Relaxed structures from a DFT study of these cases:
- the reaction Ni(NH3)* + NH3(g) → Ni(NH3)2* at a top Ni atom (originally bonded to 5 F) on NiF2(110)
- the reaction Ni(NH3)2* + 2 F* → Ni vacancy + NiF2(NH3)2(g) at a top Ni atom (originally bonded to 5 F) on NiF2(110)
- the reaction Ni* + 2 F* → Ni vacancy + NiF2(g) at a top Ni atom (originally bonded to 5 F) on NiF2(110)
- the reaction Ni* + 2 F* + 2 NH3(g) → Ni vacancy + NiF2(NH3)2(g) at a top Ni atom (originally bonded to 5 F) on NiF2(110)
- the vacancy left by removing a top Ni atom (originally bonded to 5 F) and 2 F on NiF2(110)
- the etch reaction NiF2(s) + 2 NH3(g) → NiF2(NH3)2(g) of bulk NiF2 (P42/mnm)
- a top Ni atom (originally bonded to 5 F) carrying 1 NH3 on NiF2(110)
- a top Ni atom (originally bonded to 5 F) carrying 2 NH3 on NiF2(110)

They can include metastable forms and reference structures, such as a clean host or a free molecule. Learned potentials proposed many of the starting structures, and made any amorphous part.

A slab (72 F, 6 H, 2 N and 36 Ni atoms), relaxed in r2SCAN+rVV10 with the first 30 atoms held:
116
Lattice="11.2599 0 0 -3.6543 10.6504 0 0 0 30" pbc="T T F"
F 0.008 0.012 6.001
F 8.783 1.787 6
F 6.296 3.562 6.001
F 3.811 5.337 6.001
F 1.325 7.111 6
F -1.161 8.887 6.001
F 2.423 0.765 7.205
Ni 10.013 0.883 7.187
F 6.344 1 7.158
F -0.063 2.54 7.206
Ni 7.528 2.658 7.186
F 3.859 2.776 7.16
F 8.711 4.315 7.204
Ni 5.042 4.434 7.188
F 1.372 4.551 7.16
F 6.225 6.09 7.204
Ni 2.556 6.208 7.188
F -1.113 6.326 7.159
F 3.739 7.865 7.205
Ni 0.071 7.983 7.187
F 7.661 8.101 7.16
F 1.253 9.64 7.204
Ni -2.415 9.759 7.188
F 5.175 9.876 7.16
Ni 4.384 0.884 7.308
Ni 1.899 2.659 7.31
Ni -0.588 4.435 7.309
Ni 8.187 6.209 7.308
Ni 5.702 7.985 7.309
Ni 3.214 9.76 7.309
F 8.756 1.748 8.557
F 6.27 3.527 8.559
F 3.792 5.309 8.56
F 1.306 7.088 8.558
F -1.178 8.863 8.552
F 7.587 10.625 8.553
F 4.399 0.911 9.245
F -0.566 4.463 9.235
F 5.726 8.014 9.246
F 3.235 9.787 9.248
F 1.9 2.699 9.252
F 8.223 6.224 9.251
Ni 0.004 0.004 10.521
Ni 5.633 0.014 10.527
F 2.004 0.189 10.506
Ni 3.141 1.799 10.517
Ni 8.778 1.79 10.534
F -0.486 1.94 10.522
Ni 6.3 3.565 10.538
F 8.288 3.726 10.51
Ni 3.804 5.33 10.54
F 5.801 5.508 10.517
Ni 1.324 7.103 10.536
Ni 6.964 7.096 10.518
F 3.331 7.282 10.516
Ni -1.16 8.89 10.522
Ni 4.47 8.881 10.528
F 0.843 9.062 10.523
F 6.772 1.612 10.568
F 4.302 3.387 10.57
Ni 0.627 3.58 10.575
F 1.816 5.168 10.565
Ni -1.784 5.315 10.574
F -0.671 6.956 10.571
F 8.1 8.704 10.558
F 5.606 10.484 10.574
F 4.376 0.892 11.813
F 1.931 2.689 11.815
F -0.589 4.435 11.815
F 8.152 6.175 11.816
F 5.707 7.973 11.813
F 3.214 9.758 11.816
F 0.03 0.006 12.511
F 8.745 1.808 12.526
F 6.329 3.611 12.544
F 3.812 5.338 12.547
F 1.396 7.14 12.529
F -1.142 8.946 12.512
Ni 4.39 0.935 13.741
F -0.078 2.571 13.711
Ni 1.861 2.72 13.732
Ni 8.264 6.203 13.731
F -1.058 6.352 13.685
Ni 5.736 7.99 13.741
Ni 3.235 9.787 13.741
Ni 10.035 0.927 13.803
F 6.359 1.037 13.848
Ni 0.092 7.997 13.806
F 2.43 0.8 13.908
Ni 7.54 2.708 13.901
F 3.847 2.823 13.898
Ni 5.064 4.463 13.908
F 6.281 6.105 13.943
Ni 2.586 6.219 13.906
F 3.769 7.891 13.894
F 7.699 8.128 13.859
F 1.26 9.684 13.91
Ni -2.393 9.788 13.875
F 5.211 9.896 13.866
F 8.716 4.359 14.241
F 1.404 4.568 14.218
Ni -0.571 4.465 14.75
F 0.04 0.112 15.072
F 8.745 1.705 15.084
F 6.254 3.509 15.115
F 3.856 5.39 15.119
F 1.371 7.205 15.088
F -1.192 8.783 15.073
H 0.09 2.211 16.014
H -1.217 6.74 15.992
N -0.475 3.029 16.239
N -0.679 5.907 16.233
H 9.833 2.651 16.258
H 0.279 6.263 16.284
H -0.214 3.332 17.17
H -0.977 5.608 17.154

A slab (72 F, 6 H, 2 N and 36 Ni atoms), relaxed in r2SCAN+rVV10 with the first 30 atoms held:
116
Lattice="11.2599 0 0 -3.6543 10.6504 0 0 0 30" pbc="T T F"
F 0.008 0.012 6.001
F 8.783 1.787 6
F 6.296 3.562 6.001
F 3.811 5.337 6.001
F 1.325 7.111 6
F -1.161 8.887 6.001
F 2.423 0.765 7.205
Ni 10.013 0.883 7.187
F 6.344 1 7.158
F -0.063 2.54 7.206
Ni 7.528 2.658 7.186
F 3.859 2.776 7.16
F 8.711 4.315 7.204
Ni 5.042 4.434 7.188
F 1.372 4.551 7.16
F 6.225 6.09 7.204
Ni 2.556 6.208 7.188
F -1.113 6.326 7.159
F 3.739 7.865 7.205
Ni 0.071 7.983 7.187
F 7.661 8.101 7.16
F 1.253 9.64 7.204
Ni -2.415 9.759 7.188
F 5.175 9.876 7.16
Ni 4.384 0.884 7.308
Ni 1.899 2.659 7.31
Ni -0.588 4.435 7.309
Ni 8.187 6.209 7.308
Ni 5.702 7.985 7.309
Ni 3.214 9.76 7.309
F 8.758 1.75 8.557
F 6.272 3.529 8.559
F 3.793 5.311 8.56
F 1.307 7.089 8.558
F -1.178 8.863 8.552
F 7.588 10.626 8.552
F 4.397 0.906 9.245
F -0.569 4.458 9.235
F 5.723 8.009 9.246
F 3.232 9.783 9.248
F 1.898 2.695 9.252
F 8.221 6.22 9.251
Ni 0.003 0.001 10.521
Ni 5.632 0.012 10.527
F 2.002 0.187 10.51
Ni 3.139 1.796 10.517
Ni 8.777 1.788 10.534
F -0.486 1.937 10.526
Ni 6.299 3.562 10.538
F 8.286 3.724 10.515
Ni 3.802 5.327 10.539
F 5.8 5.506 10.522
Ni 1.323 7.101 10.536
Ni 6.963 7.093 10.518
F 3.329 7.279 10.521
Ni -1.162 8.887 10.522
Ni 4.469 8.878 10.528
F 0.842 9.059 10.528
F 6.771 1.61 10.561
F 4.301 3.384 10.564
Ni 0.626 3.578 10.576
F 1.815 5.166 10.559
Ni -1.786 5.312 10.575
F -0.673 6.952 10.565
F 8.099 8.702 10.552
F 5.605 10.481 10.569
F 4.376 0.893 11.812
F 1.933 2.692 11.815
F -0.588 4.436 11.816
F 8.154 6.176 11.817
F 5.709 7.974 11.813
F 3.215 9.759 11.816
F 8.739 1.798 12.527
F 6.325 3.603 12.545
F 3.806 5.329 12.546
F 1.389 7.132 12.529
F -1.15 8.934 12.511
F -3.632 10.645 12.511
Ni 4.385 0.928 13.74
F -0.081 2.562 13.707
Ni 1.857 2.714 13.731
Ni 8.26 6.197 13.732
F -1.061 6.346 13.695
Ni 5.733 7.983 13.741
Ni 3.23 9.779 13.741
Ni 10.03 0.92 13.804
Ni 0.086 7.992 13.806
F 2.425 0.793 13.9
F 6.354 1.028 13.854
Ni 7.537 2.7 13.902
F 3.842 2.817 13.903
Ni 5.059 4.456 13.907
F 6.276 6.098 13.938
Ni 2.581 6.212 13.904
F 3.766 7.883 13.887
F 7.695 8.12 13.867
F 1.256 9.676 13.902
Ni -2.398 9.782 13.874
F 5.206 9.888 13.873
F 8.713 4.353 14.239
F 1.398 4.562 14.221
Ni -0.573 4.456 14.753
F 0.037 0.109 15.072
F 8.74 1.7 15.086
F 6.251 3.505 15.114
F 3.85 5.384 15.117
F 1.373 7.206 15.088
F -1.192 8.787 15.072
H 0.087 2.197 16.009
H -1.248 6.709 16.018
N -0.476 3.015 16.238
N -0.669 5.899 16.235
H 0.279 6.289 16.235
H 9.832 2.638 16.26
H -0.211 3.316 17.169
H -0.908 5.596 17.172

A slab (72 F, 6 H, 2 N and 36 Ni atoms), relaxed in r2SCAN+rVV10 with the first 30 atoms held:
116
Lattice="11.2599 0 0 -3.6543 10.6504 0 0 0 30" pbc="T T F"
F 0.008 0.012 6.001
F 8.783 1.787 6
F 6.296 3.562 6.001
F 3.811 5.337 6.001
F 1.325 7.111 6
F -1.161 8.887 6.001
F 2.423 0.765 7.205
Ni 10.013 0.883 7.187
F 6.344 1 7.158
F -0.063 2.54 7.206
Ni 7.528 2.658 7.186
F 3.859 2.776 7.16
F 8.711 4.315 7.204
Ni 5.042 4.434 7.188
F 1.372 4.551 7.16
F 6.225 6.09 7.204
Ni 2.556 6.208 7.188
F -1.113 6.326 7.159
F 3.739 7.865 7.205
Ni 0.071 7.983 7.187
F 7.661 8.101 7.16
F 1.253 9.64 7.204
Ni -2.415 9.759 7.188
F 5.175 9.876 7.16
Ni 4.384 0.884 7.308
Ni 1.899 2.659 7.31
Ni -0.588 4.435 7.309
Ni 8.187 6.209 7.308
Ni 5.702 7.985 7.309
Ni 3.214 9.76 7.309
F 8.757 1.749 8.557
F 6.272 3.529 8.559
F 3.793 5.31 8.56
F 1.307 7.089 8.557
F -1.177 8.863 8.552
F 7.588 10.626 8.553
F 4.397 0.907 9.246
F -0.569 4.458 9.234
F 5.722 8.011 9.247
F 3.231 9.784 9.249
F 1.898 2.695 9.253
F 8.221 6.22 9.251
Ni 0.003 0.001 10.522
Ni 5.632 0.012 10.527
F 2.003 0.187 10.51
Ni 3.139 1.797 10.517
Ni 8.778 1.788 10.534
F -0.487 1.938 10.525
Ni 6.299 3.562 10.538
F 8.287 3.724 10.515
Ni 3.802 5.328 10.54
F 5.8 5.506 10.522
Ni 1.323 7.101 10.535
Ni 6.962 7.094 10.517
F 3.329 7.28 10.521
Ni -1.162 8.887 10.522
Ni 4.469 8.879 10.528
F 0.841 9.06 10.527
F 6.771 1.611 10.562
F 4.301 3.385 10.564
Ni 0.626 3.578 10.576
F 1.815 5.165 10.559
Ni -1.786 5.312 10.574
F -0.672 6.952 10.566
F 8.099 8.702 10.552
F 5.604 10.482 10.571
F 4.376 0.894 11.814
F 1.933 2.69 11.816
F -0.588 4.434 11.816
F 8.152 6.176 11.816
F 5.708 7.974 11.813
F 3.214 9.759 11.816
F 8.738 1.798 12.528
F 6.325 3.604 12.546
F 3.806 5.33 12.546
F 1.39 7.134 12.528
F -1.148 8.935 12.513
F -3.63 10.647 12.511
Ni 4.384 0.93 13.741
F -0.082 2.563 13.711
Ni 1.856 2.716 13.732
Ni 8.258 6.199 13.73
F -1.059 6.344 13.686
Ni 5.732 7.985 13.741
Ni 3.23 9.781 13.742
Ni 10.031 0.921 13.806
Ni 0.089 7.991 13.805
F 2.426 0.793 13.903
F 6.353 1.029 13.854
Ni 7.537 2.701 13.902
F 3.842 2.818 13.904
Ni 5.059 4.457 13.908
F 6.275 6.099 13.939
Ni 2.58 6.214 13.906
F 3.765 7.885 13.889
F 7.694 8.122 13.865
F 1.255 9.678 13.906
Ni -2.398 9.782 13.876
F 5.205 9.89 13.873
F 8.713 4.356 14.238
F 1.396 4.566 14.219
Ni -0.575 4.473 14.749
F 0.037 0.108 15.074
F 8.739 1.702 15.088
F 6.252 3.504 15.115
F 3.85 5.386 15.117
F 1.37 7.204 15.089
F -1.193 8.778 15.073
H 0.092 2.222 16.017
H -1.208 6.752 15.989
H 9.829 2.65 16.247
N -0.482 3.036 16.235
N -0.682 5.913 16.234
H 0.279 6.258 16.296
H -0.231 3.343 17.168
H -0.994 5.615 17.152

A molecule (2 F, 6 H, 2 N and 1 Ni atoms), relaxed in r2SCAN+rVV10:
11
pbc="F F F"
Ni 0 0.006 -0.001
F 0.286 1.546 -0.847
F -0.285 -1.542 0.841
N 1.741 0.071 0.721
H 1.874 -0.748 1.305
H 1.863 0.917 1.269
H 2.427 0.085 -0.026
N -1.742 -0.075 -0.72
H -2.312 0.674 -0.342
H -2.144 -0.973 -0.474
H -1.709 0.039 -1.727

A molecule (2 F, 6 H, 2 N and 1 Ni atoms, net moment 2 μB), relaxed in r2SCAN+rVV10:
11
pbc="F F F"
Ni 0.001 -0.021 -0.009
F -0.753 -0.313 1.627
F 0.681 1.175 -1.208
N -1.843 0.111 -0.875
H -2.493 0.241 -0.108
H -2.179 -0.651 -1.451
H -1.811 0.949 -1.445
N 1.864 -0.364 0.753
H 2.438 0.401 0.416
H 2.337 -1.233 0.541
H 1.759 -0.297 1.76

A molecule (2 F, 6 H, 2 N and 1 Ni atoms, net moment 2 μB), relaxed in r2SCAN+rVV10:
11
pbc="F F F"
Ni -0.773 0.129 0.468
F -1.264 -1.484 -0.334
F -1.047 1.561 1.543
N 0.912 -0.793 1.147
H 0.965 -0.773 2.159
H 1.811 -0.493 0.793
H 0.741 -1.747 0.842
N -0.358 0.839 -1.396
H 0.598 1.075 -1.633
H -0.933 1.641 -1.631
H -0.651 0.045 -1.959
